First-principles data

HSE06 ΔSCF on r2SCAN geometries gives a Ga atom (with a share of the trapped electrons; neighbours O at 1.91, 1.93 and 1.94 Å; nearest metal Ga at 2.45 Å; 1.86 Å from the defect) at an O vacancy (charge 0; the missing O was bonded to 3 Ga; nearest metals Ga at 1.4 Å, Ga at 1.9 Å, Ga at 2.3 Å, In at 3.4 Å and Ga at 3.7 Å) in amorphous indium-gallium oxide (1:1 In:Ga) (remark: not checked against measurements; a learned potential made the glass) a Ga 2p BE shift vs. mean Ga BE of the defect-free film of -0.50 eV.